monoclinic Bi3SbS6 [P21/m, No. 11] was studied in r2SCAN+rVV10, where its volume per atom equals 25.1 Å3/atom. The (201) surface of witherite (BaCO3) [Pnma] was studied in DFT-r2SCAN, where its surface energy σ equals 0.48 J m-2. ErTiO3Br [C2/m] was studied in DFT-r2SCAN, where its G-modulus equals 45 GPa and its elastic modulus equals 116 GPa. cubic Ti7Pb8GeO24 [Pm-3m, No. 221] was studied in DFT-HSE06, where its enthalpy of formation equals -2.21 eV per atom. monoclinic barium diselenite (BaSe2O5) [P21/c, No. 14] was studied in DFT-HSE06, where its theoretical min. direct gap equals 5.11 eV, its theoretical E_gap with SO coupling equals 5.09 eV, its mass per unit volume equals 4.64 g/cm³ and its formation energy ΔEcp relative to the most competing phases equals -25 meV per atom. Interstitial aluminum in tetragonal Zr3SiO8 [I-42m, No. 121] was studied in DFT-r2SCAN, where its excess volume of the cell with one added Al atom over the pristine cell equals 18.5 Å³ and its change in total magnetic moment of the cell on adding one Al atom equals 3 μB. tetragonal Zn2CdMgS4 [I-42m, No. 121] was studied in DFT-HSE06, where its theoretical min. direct gap equals 3.22 eV and its theoretical E_gap with SO coupling equals 3.19 eV. tetragonal ZnLa2Sb4 [P-4m2, No. 115] was studied in r2SCAN+rVV10, where its G-modulus equals 33 GPa and its elastic modulus equals 84 GPa. cubic ZnPtPr2 [Fm-3m, No. 225] was studied in DFT-r2SCAN, where its volume per atom equals 24.5 Å3/atom. Within r2SCAN+rVV10, Li2CaGeO4 [I-42m] is found to have a theoretical bandgap of 5.07 eV. Within DFT-r2SCAN, tetragonal CdPd5FeMn [P4/mmm, No. 123] is found to have a G-modulus of 59 GPa and an elastic modulus of 158 GPa. wurtzite-derived zinc titanium nitride (320) was studied in r2SCAN+rVV10 (remark: may be polar), where its surface energy σ equals 2.10 J m-2. Within DFT-r2SCAN, hexagonal BiCuSr [P63/mmc, No. 194] is found to have a mass per unit volume of 7.20 g/cm³, a formation energy ΔEcp relative to the most competing phases of 36 meV per atom, a cohesive energy per atom of 3.30 eV per atom and a DOS at EF of 0.01 per eV per atom. PbInO2 [R-3m] was studied in DFT-r2SCAN, where its G-modulus equals 38 GPa and its elastic modulus equals 103 GPa. Within DFT-r2SCAN, Rh3SnBi2 [Cmcm] is found to have a magnetic moment of 0.00 μB/atom. Within DFT-HSE06, rhombohedral LaHBrF [R-3m, No. 166] is found to have a magnetic moment of 0.00 μB/atom.